We ran DD-RSH-CAM on an interstitial argon atom (Ar(i)) in ordered Hf0.5Zr0.5O2 (Cmmm) (remark: the guest may have taken a host atom's site; this charge state isn't settled) and found that its Ar–Hf nearest-neighbour bond length for charge +2 is 2.52 Å.